* Ca3Au2Bi2 (space group Cmmm): r²SCAN+rVV10 Ca 3d projected DOS at the Fermi level (states/eV per Ca atom) 0.20, Au 5d projected DOS at the Fermi level (states/eV per Au atom) 0.041, Bi 6s projected DOS at the Fermi level (states/eV per Bi atom) 0.018, Bi 6p projected DOS at the Fermi level (states/eV per Bi atom) 0.43